Simulation summary

Calculations on a neutral S vacancy (6-fold site) in Mn2Ga2S5 (space group P-3m1) (36-atom cell, from the pure elements) with rVV10 (remark: not the ground state) yield a formation energy of 3.0 eV.
Calculations on the neutral V_Tl defect (next to 5 K, 1 Na and 6 Tl) in rhombohedral K8Na3Tl13 (space group R-3m, No. 166) (24-site supercell, all Δμ = 0 relative to the elemental phases) with r2SCAN+SOC (remark: doubtful: it includes the strain energy of another functional's geometry) yield a formation energy of 1.0 eV.
Calculations on a neutral S vacancy in Cu2HfSSe2 (space group P-1) (24-atom cell, from the pure elements) with DFT-PBEsol yield a formation energy of 3.9 eV.
Calculations on a neutral Ta-on-Hf antisite (next to 2 Se and 4 Te) in Hf2TaSe3Te3 (space group Cm) (27-atom cell, from the pure elements) with HSE06+D3(BJ) (remark: doubtful: it includes the strain energy of another functional's geometry) yield a formation energy of 2.0 eV.
Calculations on the neutral C_i defect in tetragonal Si11C (space group P-4m2, No. 115) (48-atom supercell, Si-rich conditions) with hybrid DFT (HSE06) (remark: doubtful: it includes the strain energy of another functional's geometry) yield a formation energy of 1.8 eV.
With r2SCAN+SOC, we obtain for a neutral Hf-on-Au antisite in Hf3IrAu2Al3 (space group P31m) (27-atom cell, from the pure elements) (remark: doubtful: it includes the strain energy of another functional's geometry) a formation energy of 4.0 eV.
With hybrid DFT (HSE06), we obtain for the neutral Se_As defect (site 2 of 2) in rhombohedral Y8As4PSe3 (space group R-3m, No. 166) (32-site supercell, all Δμ = 0 relative to the elemental phases) (remark: doubtful: it includes the strain energy of another functional's geometry) a formation energy of -0.3 eV.
Calculations on the neutral V_Zn defect in orthorhombic CdZn2STe2 (space group C222, No. 21) (24-site supercell, all Δμ = 0 relative to the elemental phases) with DFT-PBEsol yield a formation energy of 1.6 eV.